Simulation summary

Within HISS, an O vacancy near the interface of SiO2 on Si(001) (model 2) (5.2 Å into the amorphous SiO2 from interface 1) (remark: one site in one model; a metastable level in HSE06; the same calculation in HSE06 missed its lab check) is found to have a +2/+1 trap level above the silicon valence band edge of 0.67 eV.